| Compound | Space group | Case | Theory | Remark | Result |
|---|---|---|---|---|---|
| zinc-blende GaAs | - | C–Se complex (C_As–Se_As), charge 0, atom: Se with 4 Ga at 2.54 to 2.69 Å, part of the defect | HSE06 ΔSCF on r2SCAN geometries | such values missed their lab check, which had only other elements; one k-point can split like atoms by about 0.3 eV | Se 3d core-level shift with respect to Se_As in the +1 charge state -0.35 eV |
| zinc-blende InP | F-43m | Cd on In's site next to Se on P's site, charge 0, atom: Se with 3 In at 2.68 Å and 1 Cd at 2.77 Å, part of the defect | r2SCAN ΔSCF | such values missed their lab check, which had only other elements; one k-point can split like atoms by about 0.3 eV | Se 3d core-level shift with respect to Se_P in the +1 charge state -0.43 eV; initial-state term of ΔEB(Se 3d) (reference: Se on the P site, defect charge +1) -0.47 eV; final-state contribution to the Se 3d core-level shift relative to Se on the P site in charge state +1 0.04 eV |